Calculated properties

PBEsol ΔSCF on r2SCAN+rVV10 geometries run on clean amorphous InGaZnO₄ surface, surface Zn atom (bonded to 3 O, and to O of the adsorbate; 1.6 Å below the adsorbate-free surface's top heavy atom) beside intact adsorbed Si(OEt)4, coverage = 0.86/nm2 (remark: its lab check passed, but had no case like this; one small patch, and a learned potential made the glass; at best metastable, as a reacted form is lower) finished: Zn 2p3/2 relative binding energy (substrate line set to zero) = 0.18 eV
r2SCAN + T-matrix and Boltzmann transport run on zinc-blende Ge₀.₅Si₀.₅, Cuᵢ center, ordered structure, +1 charge state, defect concentration 1×10²⁰ cm⁻³, electron-phonon scattering neglected (remark: this method missed its lab check on dopants that give free carriers; the real, disordered material conducts heat much less well; rough, as an atom is too loosely held to be harmonic) finished: κph at T = 200 K = 66.3 W m-1 K-1, κph at T = 400 K = 39.5 W m-1 K-1, κph at T = 600 K = 29.6 W m-1 K-1
DFT (r2SCAN) run on Au (Fm-3m), in shear on (110) along [1-10], other stresses relaxed finished: volume strain εV under 1.4% applied shear strain = 0.0 %, volume strain εV under 3.5% applied shear strain = 0.0 %, volume strain εV under 7% applied shear strain = 0.1 %, volume strain εV under 10.5% applied shear strain = 0.2 %, volume strain εV under 12.2% applied shear strain = 0.2 %, volume strain εV under 14% applied shear strain = 0.2 %
LC-ωPBE-D3(BJ)/SMD//B3LYP-D4 run on B–O hydrolysis assisted by H₃PO₄(aq) in borosilicate glass modeled as the BF₂–OSi(OH)₃ cluster, explicit solvation by 3 further H2O, 1 mol dm⁻³ etchant, by an associative mechanism (remark: this method missed its lab check; no saddle was found, so a constrained structure stands in for it; in ωB97M-V/SMD it lies below a neighboring minimum, so is no barrier from that side) finished: Gibbs free energy change at 25 °C from the separated reactants to transition state 1 (B-O bond-forming step) = 13.5 kJ mol⁻¹
r2SCAN+rVV10 run on polar Pca2₁ Hf₀.₅Zr₀.₅O₂ containing Er on 6.25% of cation sites together with compensating O-site vacancies on 1.56% of O sites, (001) film with εxx = εyy = +2% in the film plane, one quasirandom Hf₁₅Zr₁₅Er₂O₆₃ supercell, monodomain, index 1 for the long axis, index 3 for the polarization direction relative to fluorite (remark: not checked against measurements) finished: stiffness coefficient C11 = 263 GPa, stiffness coefficient C22 = 360 GPa, stiffness coefficient C33 = 347 GPa, stiffness coefficient C23 = 109 GPa, stiffness coefficient C13 = 78 GPa, stiffness coefficient C12 = 83 GPa
ωB97X-D3(BJ) run on gaseous Ga(MeCp)Me⁺, singlet, cation of: methyl(methylcyclopentadienyl)gallium finished: shortest central atom–ligand distance d(Ga–C) = 1.923 Å, maximum Ga–C distance (central atom to ligand) = 2.180 Å, C-Ga-MeCp angle = 180 degrees
optB88-vdW//rev-vdW-DF2 run on the reaction CH3CHCHN(CH2)CH2* → CH2CHCHN(CH2)CH2* + H* on Si-terminated NiSi2(111) (remark: not checked against measurements) finished: reaction energy for separately adsorbed reactants and products = 0.56 eV
r2SCAN+rVV10 run on amorphous SiO2 with 4.1 OH per nm², reaction O-H* + MoO2Cl2 → O-MoO2Cl* + HCl at a full inhibitor layer of methanesulfonic acid (bound by MeSO3H + OH* → CH3SO3* + H2O; 3.4 per nm²), 1.45 nm² cell (remark: one patch of a glass that a learned potential made; the slab has a lower form) finished: Bader net atomic charge of the reacting O at the saddle point = -1.43 e, Bader net atomic charge of the reacting H at the saddle point = 0.49 e, Bader net atomic charge of the reacting Mo at the saddle point = 2.53 e, Bader net atomic charge of the reacting Cl at the saddle point = -0.47 e
r2SCAN+rVV10 run on (100) surface of β-ZrF₄, ligand transfer F* + BCl3 → Cl* + BFCl2, which hands Cl to a top Zr atom (originally bonded to 6 F; already with 2 Cl in place of as many F), 1.54 nm² surface cell (remark: this method missed its lab check on barriers) finished: activation energy from the adsorbed state = 0.90 eV, relative energy of the transition state, with the separated reactants as zero = 0.37 eV, ETS − E_intermediate for the reverse step = 0.25 eV
DFT-PBEsol run on perovskite PbTiO3, (001) film at +2% biaxial strain, space group Amm2, pseudocubic axes a ≤ b, single domain at 0 K and fixed strain (remark: the same calculation in r2SCAN+rVV10 missed its lab check; the cell is polar, so this may be a frozen ferroelectric's response) finished: average total (electronic + ionic) dielectric constant = 161, static relative permittivity along the film normal = 121, a-axis static dielectric constant = 182, static permittivity in the b direction = 182, static permittivity parallel to the c axis = 121
HSE06 on r2SCAN geometries run on a-InGaZnO (In:Ga:Zn = 10:1:1), O atom (bonded to 4 In; 2.99 Å from the defect) at an O vacancy holding two H (charge +2; as one H on metal and a hydroxyl; the missing O was bonded to 2 In, 1 Ga and 1 Zn; nearest metals In at 2.1 Å, Zn at 2.2 Å, In at 2.2 Å, Ga at 2.4 Å and Ga at 3.7 Å) (remark: such values missed their lab check; a learned potential made the glass) finished: C_Q(¹⁷O) = 1.92 MHz
LC-ωPBE-D3(BJ)/SMD//B3LYP-D4 run on Si–Br bond scission in SiH₃-Br by F⁻(aq), explicit solvation by 3 further H2O, 1 mol dm⁻³ etchant, by an associative mechanism (remark: this method missed its lab check; no saddle was found, so a constrained structure stands in for it) finished: G(TS2) − G(separated reactants) for the Si–Br bond-breaking step at 25 °C = -10.2 kJ mol⁻¹
r2SCAN+rVV10 + spin-orbit coupling run on Mo-site Pd in free-standing 2H-MoSe₂ single layer (remark: such values missed their lab check) finished: double acceptor level (−1/−2) above Ev = 1.93 eV, double acceptor level (−1/−2) below Ec = -0.46 eV, (-1/-2) charge transition level relative to the vacuum level = -3.55 eV
DFT (r2SCAN) run on cubic TiN (Fm-3m), relaxed [100] tensile loading at a fixed hydrostatic pressure of −2 GPa, stress and strain measured from equilibrium at that pressure finished: strain perpendicular to both the pulling direction and [010] at 1% axial extension = -0.2 %, strain perpendicular to both the pulling direction and [010] at 2.5% axial extension = -0.4 %, strain perpendicular to both the pulling direction and [010] at 5% axial extension = -0.8 %, strain perpendicular to both the pulling direction and [010] at 7.5% axial extension = -1.1 %
r2SCAN+rVV10 run on a 5-atom Pt cluster on bare AlN(10-10), lowest form found, unreacted with the surface (remark: this method missed its lab check; a larger cell may hold a lower, longer shape) finished: average adatom–adatom binding energy per atom of the cluster, isolated-adatom reference (positive = attractive) = 0.82 eV, detachment energy of one atom to an isolated adatom = 1.38 eV, formation energy per atom relative to the bulk metal = 1.05 eV, energy released per atom on forming the adsorbed cluster from free gas-phase atoms (positive if exothermic) = 5.06 eV, E_frag (3 + 2 atoms, fragments adsorbed) = 1.86 eV
PBE0-D3(BJ) run on the gas-phase reaction MgCp(iBu) → MgCp + iBu finished: length of the Mg-C bond to the dissociating ligand before dissociation = 2.098 Å, total Wiberg-Mayer bond order to the dissociating ligand = 0.59, relaxed bond force constant k_relaxed for the bond that dissociates = 151 N/m, net charge on the dissociating ligand in the undissociated reactant from Bader analysis = -0.75 e, bond snapping energy (electronic, unrelaxed fragments) = 286 kJ mol⁻¹
transition-state theory on PBEsol with r2SCAN+rVV10's prefactor run on a single Cu adatom at a B step (with a triangular microfacet), with Ni in every second site of its edge, of Cu(111) (remark: the same calculation in r2SCAN+rVV10 missed its lab check on barriers; the added element's arrangement is assumed) finished: hop frequency per pathway for crossing the descending step at 25 °C = 7300 s⁻¹, hop frequency per pathway for crossing the descending step at 100 °C = 360000 s⁻¹, hop frequency per pathway for crossing the descending step at 250 °C = 3.1e+07 s⁻¹, hop frequency per pathway for crossing the descending step at 400 °C = 3.7e+08 s⁻¹
DFT (r2SCAN) run on GaAl7N8 (Cm), Bi on Ga's site, an ordered alloy (remark: this charge state isn't settled) finished: net atomic charge of Bi from Bader analysis, defect charge state -2 = 0.35 e
ωB97M-V//ωB97X-D3(BJ) run on gas-phase dissociation CF3COMe → CF3 + CH3CO, parent molecule: 1,1,1-trifluoroacetone (remark: not checked against measurements) finished: D_0 = 3.65 eV
PBE0-D3(BJ)//ωB97X-D3(BJ) run on electron-induced loss of a singly charged iodine cation from gas-phase GeOI₂ leaving neutral GeOI and 2 free electrons (remark: not checked against measurements) finished: Eth (thermochemical, 0 K) = 12.45 eV
DFT-PBEsol run on hexagonal La₂O₃ (P-3m1), Arᵢ center, minimum-energy geometry along the jump path (remark: a rival form or path lies close; not checked against measurements) finished: lowest principal value of the force dipole tensor at defect charge q = 0 (positive when it dilates the crystal) = 5.6 eV, second-largest principal component of the elastic dipole tensor for charge state 0 (positive if the defect expands the lattice) = 15.2 eV, highest principal component of the elastic dipole tensor, P_max (charge state 0, positive for expansion of the host) = 15.2 eV
r2SCAN-D4//ωB97X-D3(BJ) run on gas-phase dissociative electron attachment e⁻ + GeHMeCl2 → GeHCl2⁻ + CH3 (remark: not checked against measurements) finished: Eth (thermochemical, 0 K) = 0.19 eV
LAK on r2SCAN geometries run on a-In-Ga-O (cation ratio In:Ga = 1:2), O atom (bonded to 1 In and 2 Ga; 3.36 Å from the defect) (the higher in coupling of 2 such) at an O vacancy (charge 0; the missing O was bonded to 1 In and 2 Ga; nearest metals Ga at 1.6 Å, Ga at 1.7 Å, In at 2.2 Å, In at 3.3 Å and Ga at 3.5 Å) (remark: such values missed their lab check; a learned potential made the glass) finished: C_Q(¹⁷O) = 4.60 MHz
ωB97M-V/SMD//B3LYP-D4 with 12 explicit outer waters run on aqueous-phase reaction [Cu(C₂H₇NO)(H₂O)₄]²⁺ + C₂H₇NO → [Cu(C₂H₇NO)₂(H₂O)₂]²⁺ + 2 H₂O, ligand, in any protonation state: ethanolamine (remark: this method missed its lab check; the method's mean absolute error on like measurements is 1.8 log units) finished: log stability constant (log₁₀ K) at 25 °C = 6.6, ΔrG⦵(25 °C) = -37.6 kJ mol⁻¹
RPBE//rev-vdW-DF2 run on MoOCl₄* + B* → MoOCl₃* + BCl* on Mo(110) predosed to 23.2 B per nm², surface cell area 1.12 nm² (remark: this method puts whole depositions too far uphill; an adsorbed state may be short-lived) finished: reaction energy for separately adsorbed reactants and products = -1.32 eV
r2SCAN+rVV10 run on shorted metal/GaN/metal structure ((0001)-oriented wurtzite film, Re(0001) electrodes), 8 cation planes thick, hcp Re strained to fit the film, abrupt single-domain model, planes counted from the interface that the polarization points away from (remark: not checked against measurements) finished: out-of-plane polar off-centering of cations relative to anions in cation plane 7 = 0.65 Å, out-of-plane polar off-centering of cations relative to anions in cation plane 8 = 0.71 Å
HSE06 on r2SCAN+rVV10 geometries run on non-polar orthorhombic (Pbcn) HfO2 with uncompensated vacancies on 1.56% of the O sites, in-plane lattice fixed to that of the (001)-oriented polar phase under -2% biaxial strain, own lowest-energy orientation, Hf₃₂O₆₃ supercell (remark: not checked against measurements) finished: ΔE relative to the polar Pca2_1 film = -29.2 meV per formula unit
scalar-relativistic PBE0 run on isolated neutral He–Tc diatomic system, lowest electronic state found, relative to the separated-atom limit (remark: not checked against measurements) finished: interaction energy at a separation of 0.3 Å = 776.3 eV, interaction energy at a separation of 0.35 Å = 549.5 eV, interaction energy at a separation of 0.4 Å = 393.6 eV, interaction energy at a separation of 0.45 Å = 285.1 eV, interaction energy at a separation of 0.5 Å = 209.3 eV, interaction energy at a separation of 0.6 Å = 117.6 eV
DFT (r2SCAN) run on beta-Si₃N₄ (P6₃/m), Rh_Si center, N↑ − N↓ equivalent to 0 μB at q = +1 and 1 μB at q = 0 (remark: such values missed their lab check) finished: Franck–Condon relaxation energy in charge state +1 after a vertical transition from charge state 0 = 0.58 eV, mean number of phonons emitted (Huang–Rhys factor) on relaxing in charge state +1 from the charge 0 geometry = 11, ħω_eff, charge state q = +1, along the +1/0 configuration coordinate = 39 meV, Franck–Condon relaxation energy in charge state 0 after a vertical transition from charge state +1 = 0.64 eV, mean number of phonons emitted (Huang–Rhys factor) on relaxing in charge state 0 from the charge +1 geometry = 12, ħω_eff, charge state q = 0, along the +1/0 configuration coordinate = 42 meV
ωB97M-V without VV10//ωB97X-D3(BJ) run on gaseous ScCl3(PH3), name: trichloro(phosphine)scandium finished: electric dipole moment = 4.38 D
ωB97M(2) with measured sublimation enthalpies and rev-vdW-DF2's formation energy of the solid run on the reaction Ru(CO)4(g) + 3 [AlH(CH3)2]2(g) → RuAl6(s) + 4 CO(g) + 3 H2(g) + 12 CH3(g) (remark: the same calculation in ωB97M-V missed its lab check) finished: ΔH_rxn(298 K) = 21.75 eV
r2SCAN+rVV10 on rescaled rev-vdW-DF2 geometries run on Al-terminated Al₃Ti(110) surface with one Al atom at 4.0 Å depth replaced by As (remark: the same calculation in rev-vdW-DF2 missed its lab check on pure metals) finished: substitution energy E_sub with AsH₃ gas minus 3/2 H₂ as the As reservoir and solid Al as the Al reservoir = -1.02 eV